C49 titanium disilicide (space group #63), (1 1 1) surface
functional: r2SCAN+rVV10
surface energy: 1.92 J/m2

InTa$_4$ (space group #12)
functional: r2SCAN
modulus of rigidity (G): 61 GPa
E-modulus: 163 GPa

Cr$_2$MgSe$_4$ (space group #227)
functional: r2SCAN
volumetric mass density: 4.80 g/cc
E$_{compound}$ − E$_{competing}$ phases: -17 meV per atom
cohesive energy of the solid: 3.72 eV per atom

La$_2$Ba$_2$Se$_5$ (space group #63), (0 0 1) surface
functional: r2SCAN+rVV10
surface energy: 0.56 J/m2

In$_4$CuLi (space group #97), (1 1 0) surface
functional: r2SCAN
surface energy: 0.52 J/m2

RuNiLaB$_2$ (space group #119), (0 0 1) surface
functional: RPA, on RPBE's structures
RPA adsorption energy of CO: -1.31 eV

Cd$_2$Zr$_4$N (space group #227)
functional: r2SCAN+rVV10
cell volume per atom: 18.7 Å³ per atom

Fe3Ir8 (space group C2/m)
functional: r2SCAN
volumetric mass density: 18.77 g/cc
E$_{compound}$ − E$_{competing}$ phases: 27 meV per atom
cohesive energy of the solid: 6.55 eV per atom
density of states at the Fermi level: 0.68 per eV per atom